Ta at the [1-10]-tilt Σ3 (111) symmetric grain boundary in bcc Mo, sitting substitutionally on Mo positions, solute excess counted as 5.82 solute atoms per nm² | r2SCAN (remark: the solute's site lies off the boundary plane) | shortest Ta-Mo distance 2.68 Å | Bader charge of the Ta solute 0.64 e | expansion normal to the boundary, relative to the clean one 0.07 Å